Computed values

MnFe2CoNi8 (space group P4/mmm), neutral Fe-site vacancy, 48-atom supercell, elemental reference states by GAM (remark: doubtful: it includes the strain energy of another functional's geometry) => E_form 2.58 eV
NpPd3 (space group P63/mmc), (0001) slab, 21.3 Å thin film by MACE-MPA-0 (machine-learned potential) => E_surf 1.13 J/m^2
HfTaSe2Te2 (space group C2/m), 2D form, 2 monolayers by r2SCAN+D3(BJ)-ATM => cleavage energy 0.32 J/m^2
W5S7Se3 (space group Cm) by r2SCAN+D3(BJ) => cell parameter a 12.78 Å, cell length b 3.208 Å, unit cell dimension c 14.48 Å, density ρ 8.134 g/cm³, mean NN distance 2.425 Å, interaxial angle β in the conventional cell 108.3 deg
LaScO2S (space group Cmcm) by HSE06 hybrid DFT => calculated bandgap energy 3.57 eV
Co2AgSn4 (space group C2/m) by GGA-PBEsol => mean density of states in a window of roughly ±0.4 eV centred on EF 0.606 states/eV per atom
Zr2TiMoC4 (space group C2/m), neutral Ti-site vacancy, 32-atom supercell, elemental reference states by PET-OMat-S (machine-learned potential) => E_form 6.65 eV
Hf5Rh4Cu (space group P4/mmm), (110) slab, 6.9 Å thin film by HISS => mean density of states in a window of roughly ±0.2 eV centred on EF 0.411 states/eV per atom
Ti6CN3 (space group P21/m) by SCAN+rVV10 => mean density of states in a window of roughly ±0.4 eV centred on EF 0.438 states/eV per atom
RhCoZnGa (space group F-43m), In substituting for Ga, 1 in 8 by HSE06 hybrid DFT => ΔE_sub 1.04 eV
ordered Sc0.4Ga0.2Al0.4N (space group Imm2), neutral Al-on-Sc antisite defect (site 1 of 2), 50-atom supercell, elemental reference states by GGA-PBEsol => E_form 0.31 eV
Ta3V3Rh2 (space group R32), neutral Ta-site vacancy, 32-atom simulation cell by GGA-PBEsol => mean density of states in a window of roughly ±0.4 eV centred on EF 0.967 states/eV per atom
ScFe4P2 (space group P42/mnm), Cu substituting for Fe, 1 out of 16 by HSE06 hybrid DFT => mean density of states in a window of roughly ±0.4 eV centred on EF 0.276 states/eV per atom, electron spin polarization in an energy window around EF -42.91 %, net spin magnetisation per cell 40.48 μ_B, highest spin moment of any atom 2.973 μ_B
HfFeGe (space group I4/mmm), (001) surface, 19.7 Å film by SevenNet-0 (machine-learned potential) => E_surf 1.40 J/m^2
Ti3VC2N2 (space group Cm), (010) slab, 4.5 Å thin film by HSE06 hybrid DFT (remark: doubtful: it includes the strain energy of another functional's geometry) => E_surf 3.34 J/m^2
BaRhPdBi2 (space group P21/m) by SevenNet-0 (machine-learned potential) => mean atomic volume 26.4 Å3/atom
TiCoGe (space group P63mc) by GGA-PBEsol => C33 186.6 GPa, C44 71.06 GPa, Poisson's ratio νH in the Hill approximation 0.326, longitudinal wave speed cL in a polycrystal 5.894 km/s, polycrystalline transverse sound velocity 2.998 km/s, Debye characteristic temperature from elastic data 419.6 K
K2RuCl4Br2 (space group I4/mmm), (101) surface, 11.4 Å film by GGA-PBEsol => E_surf 0.07 J/m^2
HfIr2Zn (space group Fm-3m), Al substituting for Zn, 1 out of 8 by SOGGA (remark: doubtful) => mean density of states in a window of roughly ±0.4 eV centred on EF 0.394 states/eV per atom
MgAgCl3 (space group P21/m), neutral Ag vacancy, 40-atom cell by GGA-PBEsol (remark: doubtful: the moment doesn't fit the electron count, so bands are partly filled on this k-mesh) => net spin magnetisation per cell 0.778 μ_B, highest spin moment of any atom 0.062 μ_B
K2TlBr3 (space group Immm), (010) slab, 16.3 Å thin film by HSE06 hybrid DFT => mean NN distance 3.297 Å, slab thickness d between the centres of the outermost atoms 13.43 Å, shortest nearest-neighbor distance 3.235 Å
TiTa2Ru4Al (space group P4/mmm) by HSEsol => calculated bandgap energy 0.00 eV
RbMnI3 (space group P63/mmc) by r2SCAN meta-GGA => cell parameter a 8.174 Å, unit cell dimension c 6.907 Å
Ga2Al3 (space group R-3m), Sn substituting for Al (next to 6 Al and 6 Ga), 1 in 21 by r2SCAN+SOC (remark: doubtful: it includes the strain energy of another functional's geometry) => ΔE_sub 0.85 eV
Na2Li2ZrS2O2 (space group C2/m) by MACE-MPA-0+D3(BJ) (machine-learned potential) => mean atomic volume 14.4 Å3/atom
CaAg2Sn (space group Pmmn) by PET-OMat-S (machine-learned potential) (remark: doubtful: it relaxed to a cell whose proportions differ from the given one's by over 8%) => wavenumber of the lowest-lying optical phonon at the Brillouin zone centre (negative if imaginary) 52.82 cm-1
BaAuGa2 (space group Cmcm) by PET-MAD-S 1.6 (machine-learned potential) => Voigt–Reuss–Hill shear modulus 21.17 GPa, polycrystalline Young's modulus (Hill) 56.11 GPa, Poisson's ratio νH in the Hill approximation 0.325, longitudinal wave speed cL in a polycrystal 3.215 km/s, polycrystalline transverse sound velocity 1.636 km/s, Debye characteristic temperature from elastic data 187.0 K
Mg3PtAl3Ge2 (space group P-62m), (10-10) slab, 5.8 Å thin film by r2SCAN meta-GGA => E_surf 1.05 J/m^2
Pd2Pb (space group Pnma) by r2SCAN meta-GGA (remark: doubtful: it includes the strain energy of another functional's geometry) => E_form -0.25 eV per atom
ordered SnS0.75Se0.5Te0.75 (space group P3m1), neutral Se-site vacancy (site 2 of 2), 36-atom simulation cell by r2SCAN+D3(BJ) => mean density of states in a window of roughly ±0.4 eV centred on EF 0.227 states/eV per atom
MgFe2P2O8 (space group P1), neutral Mg interstitial, 26-atom cell by PBEsol+SOC => net spin magnetisation per cell 13.99 μ_B, highest spin moment of any atom 3.462 μ_B, magnitude of the largest atomic orbital magnetic moment 0.142 μ_B
Mn2Pd4SnSb (space group R-3m), Pb substituting for Sb, 1 out of 4 by PET-OMat-S (machine-learned potential) => ΔE_sub 0.59 eV